First-principles data

| crystal | space group | system | theory | remark | result |
|---|---|---|---|---|---|
| SnTiS3Te | P3m1 | -0.5% (0001) biaxial strain | PBE+D3(BJ) | - | energy relative to the unstrained cell 0.579 meV/atom; mean in-plane stress, positive in tension -0.676 GPa |
| GeTi3O8 | R3m | +3.6% biaxial strain in the (0001) plane, other dimensions held | PBEsol | - | energy relative to the unstrained cell 36.75 meV/atom; mean in-plane stress, positive in tension 6.766 GPa |
| cubic cesium silver antimony chloride | - | +1% (110) biaxial strain | PET-OMAD-S+D3(BJ) (machine-learned potential) | - | energy relative to the unstrained cell 0.825 meV/atom; mean in-plane stress, positive in tension 0.456 GPa |
| TaCu | C2/m | +1% biaxial strain in the (010) plane | MACE-MPA-0 (machine-learned potential) | - | energy relative to the unstrained cell 1.765 meV/atom; mean in-plane stress, positive in tension 1.812 GPa |
| zinc-blende gallium antimonide | - | +3% axial strain in the [110] direction | LDA | - | energy relative to the unstrained cell 5.775 meV/atom; uniaxial stress, positive in tension 2.272 GPa |
| GeSc2S2Te2 | - | sheet, +2% biaxial strain in its plane | PBEsol | - | energy relative to the unstrained cell 6.535 meV/atom; mean in-plane stress, positive in tension 2.988 N/m |
| HfZrO4 | Cmmm | +1.5% biaxial strain in the (001) plane | PBEsol | - | energy relative to the unstrained cell 5.885 meV/atom; mean in-plane stress, positive in tension 5.214 GPa |
| NbTaNa2O6 | P4/m | +2% (001) biaxial strain | PET-OMAD-S (machine-learned potential) | - | energy relative to the unstrained cell 7.776 meV/atom; mean in-plane stress, positive in tension 5.021 GPa |
| w-boron nitride | - | -3% axial strain in the [11-20] direction | PBEsol | - | energy relative to the unstrained cell 16.41 meV/atom; uniaxial stress, positive in tension -30.26 GPa |
| ThSbTe | P4/nmm | +2% biaxial strain parallel to (100), zero out-of-plane strain | PBEsol | - | energy relative to the unstrained cell 11.26 meV/atom; mean in-plane stress, positive in tension 3.034 GPa |
| Ga4TeSe3 | P2/m | +4.5% biaxial strain in the (001) plane | r2SCAN+D3(BJ) | - | energy relative to the unstrained cell 33.57 meV/atom; mean in-plane stress, positive in tension 4.328 GPa |
| Ta2LiNaO6 | R3 | -1.5% axial strain in the [1-100] direction | MACE-MPA-0 (machine-learned potential) | - | energy relative to the unstrained cell 1.510 meV/atom; uniaxial stress, positive in tension -2.782 GPa |
| ZnMgF4 | P-421m | +2% (001) biaxial strain | PET-OMat-S (machine-learned potential) | - | energy relative to the unstrained cell 4.029 meV/atom; mean in-plane stress, positive in tension 2.647 GPa |
| HgMgSe2 | P3m1 | -1.5% axial strain in the [1-100] direction | vdW-DF-cx | - | energy relative to the unstrained cell 0.703 meV/atom; uniaxial stress, positive in tension -0.475 GPa |
| gallium(II) selenide (GaSe) | I4/mcm | -2.4% axial strain in the [110] direction | MACE-MPA-0 (machine-learned potential) | - | energy relative to the unstrained cell 2.241 meV/atom; uniaxial stress, positive in tension -1.267 GPa |
| 15R-zinc sulphide | - | -2.4% axial strain in the [11-20] direction | Stillinger-Weber (force field) | - | energy relative to the unstrained cell 2.892 meV/atom; uniaxial stress, positive in tension -2.230 GPa |
| wurtzite aluminum nitride | P63mc | +2.4% axial strain in the [11-20] direction | PBEsol | - | energy relative to the unstrained cell 5.613 meV/atom; uniaxial stress, positive in tension 7.158 GPa |
| PdPt4 | R-3m | -0.8% (0001) biaxial strain | EAM (force field) | - | energy relative to the unstrained cell 2.154 meV/atom; mean in-plane stress, positive in tension -2.921 GPa |
| SnSi2CGe2 | P3m1 | -2% axial strain in the [0001] direction | PET-OMat-S (machine-learned potential) | - | energy relative to the unstrained cell 2.938 meV/atom; uniaxial stress, positive in tension -2.476 GPa |
| AlGa2InSe6 | R3 | +0.8% (0001) biaxial strain | PET-MAD-S 1.6 (machine-learned potential) | - | energy relative to the unstrained cell 1.295 meV/atom; mean in-plane stress, positive in tension 1.146 GPa |
| zinc(II) oxide (ZnO) | F-43m | +3% axial strain in the [111] direction | RPBE | - | energy relative to the unstrained cell 6.173 meV/atom; uniaxial stress, positive in tension 4.838 GPa |
| Cu3VSeS3 | R3m | +2.25% biaxial strain in the (0001) plane | SevenNet-l3i5 (machine-learned potential) | - | energy relative to the unstrained cell 3.901 meV/atom; mean in-plane stress, positive in tension 1.353 GPa |
| AlSc2N3 | Immm | -0.5% (001) biaxial strain | PET-OMat-S (machine-learned potential) | - | energy relative to the unstrained cell 0.804 meV/atom; mean in-plane stress, positive in tension -2.432 GPa |
| TaTi | Cmmm | +2% (001) biaxial strain | SevenNet-0 (machine-learned potential) | - | energy relative to the unstrained cell 2.459 meV/atom; mean in-plane stress, positive in tension 1.305 GPa |
| SiGe7 | Amm2 | shear strain of +2.4% between the [100] and [010] directions | PBE | - | energy relative to the unstrained cell 1.402 meV/atom; shear stress 0.823 GPa |
| Cd4TeSSe2 | P3m1 | +3% biaxial strain in the (0001) plane | PET-MAD-S 1.6 (machine-learned potential) | - | energy relative to the unstrained cell 11.80 meV/atom; mean in-plane stress, positive in tension 2.051 GPa |
| WC-type niobium mononitride | - | under uniaxial strain of +1% in the [0001] direction, other dimensions fixed | MACE-MPA-0 (machine-learned potential) | - | energy relative to the unstrained cell 2.634 meV/atom; uniaxial stress, positive in tension 7.614 GPa |
| GeSi2O6 | C222 | -1.5% (001) biaxial strain | LDA | - | energy relative to the unstrained cell 2.143 meV/atom; mean in-plane stress, positive in tension -1.613 GPa |
| R8 germanium | - | +0.8% (0001) biaxial strain | GFN1-xTB (tight binding) | - | energy relative to the unstrained cell 1.036 meV/atom; mean in-plane stress, positive in tension 0.968 GPa |
| PdPtSi2 | Pmn21 | -1% axial strain in the [100] direction | MACE-MPA-0 (machine-learned potential) | - | energy relative to the unstrained cell 0.457 meV/atom; uniaxial stress, positive in tension -0.971 GPa |
| MoSeTe | P-6m2 | -2.25% biaxial strain in the (0001) plane, other dimensions held | PBE+D3(BJ) | doubtful | energy relative to the unstrained cell 14.73 meV/atom |
| WMoSeTe3 | P3m1 | +2.4% biaxial strain in the (0001) plane | rev-vdW-DF2 | doubtful | energy relative to the unstrained cell 13.02 meV/atom |